At the MACE-MPA-0 (machine-learned potential) level, SnGe3Te4 in Pmmm shows an enthalpy of formation of -0.14 eV/atom.
At the HSE06 level, monoclinic ordered Rb0.5Li1.5S in C2/m (+0.75% biaxial strain in the (100) plane) shows a calculated direct gap Eg,dir of 4.159 eV, a strain-induced change in total energy of 0.207 meV atom⁻¹ and a half-trace of the in-plane stress tensor (compression negative) of 0.341 GPa.
According to r2SCAN, TaNb3C4 in Pm-3m has a calculated band gap of 0.00 eV.
At the LDA level, InGaS2Se in Cm shows a volume of 23.6 Å³/atom.
According to PET-OMat-S (machine-learned potential), CoPtMn2 in I-4m2 has a B0 of 154 GPa.
At the LDA level, tetragonal Re2IrNi3Ga2 in P-4m2 shows an enthalpy of formation of -0.01 eV/atom.
According to r2SCAN, monoclinic Au3BiTe4 in C2/m (on the lattice of Ag3BiTe4) has a mean NN distance of 2.827 Å and a mean radius of the first coordination shell around the gold site of 2.873 Å.
At the r2SCAN+rVV10 level, orthorhombic ordered GeS0.5Se0.5 in Pmn2_1 (remark: doubtful) shows an electron effective mass m* of 0.31 m_0.